Calculated properties

Sr3TiVO7 (strontium titanium vanadium oxide) [I4mm] by r2SCAN+U → K_0 149 GPa
NaGaO2 (sodium gallium oxide) [R-3m] by r2SCAN+rVV10 → K_0 141 GPa
HfTa5Nb6 intermetallic [Immm] by DFT (r2SCAN) → K_0 176 GPa
La4Al2O [I4/mmm] by DFT (r2SCAN) → K_0 54 GPa
Ba4Zn3Al [Pmm2] by DFT (r2SCAN) → K_0 23 GPa
HgIn4Te3 (mercury indium telluride) [P-43m] by r2SCAN+rVV10 → K_0 33 GPa
Co3Ga2Al2 intermetallic [R-3m] by DFT (r2SCAN) → K_0 134 GPa
Zr3Al3C5 (zirconium aluminum carbide) [P63/mmc] by DFT (LDA) → K_0 215 GPa [experiment: bulk modulus = 202 GPa (ceramic)]
Cu2MgO4 (copper magnesium oxide) [I41/amd] by r2SCAN+U+rVV10 → K_0 93 GPa
Mo3Zn3N (molybdenum zinc nitride) [Fd-3m] by DFT (r2SCAN) → K_0 233 GPa
CsPrSe2 (cesium praseodymium selenide) [R-3m] by r2SCAN+rVV10 → K_0 37 GPa
MgZn2P2 [P-3m1] by DFT (r2SCAN) → K_0 80 GPa
Fe15Pt40As (iron platinum arsenide) [P1] by DFT (r2SCAN) → K_0 224 GPa
Y2AgSe (yttrium silver selenide) [Cmcm] by DFT (r2SCAN) → K_0 76 GPa
Cr1 F6 Si1 [P-1] by r2SCAN+U → K_0 30 GPa
PdPt2Bi2 intermetallic [R-3m] by r2SCAN+rVV10 → K_0 128 GPa
Sr2Rh [P-3m1] by DFT (r2SCAN) → K_0 15 GPa
LaCo3Si2 (lanthanum cobalt silicide) [Imma] by DFT (r2SCAN) → K_0 164 GPa
MoRu3 [P63/mmc] by DFT (r2SCAN) → K_0 321 GPa
Zr31VN32 (zirconium vanadium nitride) [Pm-3m] by DFT (r2SCAN) → K_0 262 GPa
Ru3Rh intermetallic [P63/mmc] by DFT (r2SCAN) → K_0 327 GPa
Sr4ZrN4 (strontium zirconium nitride) [P-1] by DFT (r2SCAN) → K_0 73 GPa
Zr5TiN6 [C2/m] by DFT-PBEsol → K_0 269 GPa
Ti2NbMo2 [R-3m] by DFT (r2SCAN) → K_0 177 GPa